DFT results

When the (010) surface of La6PtSe5 in C2/m (12.8 Å film) is calculated with PBEsol, the surface energy is 0.95 J/m2.
We ran PBEsol on NaBaSrO6I in F-43m (remark: doubtful) and found that its hole mass (harmonic mean over directions) is 1.493 m_e.
When monoclinic MgV2Se4 in C2/m, No. 12 is calculated with PET-OMat-S (machine-learned potential), the bulk modulus is 52 GPa.
We ran r2SCAN on Hf5VAg4 in Cmmm and found that its density of states within about 0.4 eV of the Fermi level is 0.650 states/eV per atom and its largest spin moment on one atom is 2.373 μB.
When a two-dimensional structure of monoclinic BiSb5SeTe8 in Cm, No. 8 (1-layer slab) is calculated with PET-MAD-S 1.6+D3(BJ) (machine-learned potential), the cleavage energy is 0.34 J/m2.
When monoclinic V3S4 (110) in C2/m, No. 12 (15.3 Å thick) is calculated with SCAN+rVV10 (remark: not the ground state; doubtful), the magnetic moment is 0.43 μB/atom.
When a neutral nitrogen interstitial in rhombohedral Mg4ZrNb3N8 in R-3m, No. 166 (32-atom supercell, elemental reference states) is calculated with mBEEF (remark: doubtful: it includes the strain energy of another functional's geometry), the formation energy is 3.21 eV.
When a rhenium-on-tantalum substitution in monoclinic TaTe4 in C2/c, No. 15 (site fraction 1/6) is calculated with PET-OMat-S (machine-learned potential), the substitution energy is 2.09 eV.
When a vanadium-on-niobium substitution (next to 2 Mo, 4 Nb and 8 Ti) in monoclinic Ti5Nb5Mo2 in C2/m, No. 12 (20% V substitution) is calculated with WC, the density of states within about 0.4 eV of the Fermi level is 1.457 states/eV per atom.
When orthorhombic ordered MnAl2.5Ga0.5 in Pnnm, No. 58 is calculated with PBEsol, the mean distance from Al to its 2 nearest neighbours is 2.438 Å.
When hexagonal Sc3RhNi2Sn3 in P-62m, No. 189 is calculated with HSE06, the theoretical band gap is 0.00 eV.
We ran HSE06 on orthorhombic Ti2TaGe6 (001) in C222, No. 21 (6.7 Å thick) and found that its density of states within about 0.2 eV of the Fermi level is 0.627 states/eV per atom.